Calculated properties

Crystal	Functional	Remark	Ir-F bond length in the transition state (breaking bond) [Å]	Magnitude of the imaginary frequency at the transition state in the rigid-slab approximation [cm-1]	Bader charge on the adsorbate in the transition state (net) [e]	ZPE difference between transition state and initial state [eV]
bond scission of adsorbed IrF3 that gives IrF2* and F* on iridium (100)	rev-vdW-DF2	further bonds break past the saddle	2.45	180	-0.85	-0.04